Calculated properties

| Crystal | System | Theory | Remark | ²⁷Al isotropic hyperfine coupling constant [MHz] | ²⁷Al dipolar hyperfine coupling b (A$_{∥}$ = a$_{iso}$ + 2b) [MHz] |
|---|---|---|---|---|---|
| aluminium nitride | Ca-Sc pair ($\mathrm{Ca_{Al}}$–$\mathrm{Sc_{Al}}$), charge +1, spin 1, about Cs symmetry, nucleus: Al with 4 N at 1.85 to 1.94 Å, 1.94 Å from the atom with the most spin, mean of 2 alike | r2SCAN on HSE06 geometries | the isotropic part lacks core polarization | -10.8 | 0.36 |
| alpha-aluminum(III) oxide | Mo on the Al site ($\mathrm{Mo_{Al}}$), charge -1, spin 1, about C3 symmetry, nucleus: Al with 6 O at 1.80 to 1.99 Å, 3.49 Å from the atom with the most spin, mean of 3 alike | hybrid DFT (HSE06) | the isotropic part lacks core polarization | 8.57 | 0.74 |